Calculations on Ir(cyclo[CCH2CH2CHCHCH2CH2CH])(MeCp) adsorbed on Ir(111) precovered with 3.7 N per nm² (periodic surface cell of 1.61 square nanometres) with rev-vdW-DF2 (remark: an adsorbate's ring lies on the surface, and has nearly left its metal) yield a shortest Ir(adsorbate)–Ir(surface) bond length of 2.58 angstrom, a nearest surface Ir distance from adsorbate C of 2.03 angstrom, a longest carbon-carbon bond length in the adsorbate of 1.55 angstrom and a longest intra-adsorbate Ir-C bond length of 2.23 angstrom.